DFT results

We ran optB88-vdW//rev-vdW-DF2 on the MoO₂/Mo(111) adsorption system (remark: the same calculation in rev-vdW-DF2 missed its lab check on binding energies) and found that its adsorption free energy in the harmonic approximation at 200 °C and 10 Pa is -5.80 eV, its adsorption free energy in the harmonic approximation at 300 °C and 10 Pa is -5.51 eV and its adsorption free energy in the harmonic approximation at 400 °C and 10 Pa is -5.22 eV.